Fe4 Mn1 V5 (P4/mmm) by PBEsol -> formation energy -0.20 eV per atom